Simulation summary

With LDA (VWN), we obtain for A15 AuTa$_3$ a near-Fermi-level density of states (DOS, window half-width ≈ 0.2 eV) of 1.395 states/eV per atom.

With DFT (PBEsol), we obtain for Sr2RhNiSi2 [P-4m2] a formation energy per atom of -0.64 eV atom⁻¹.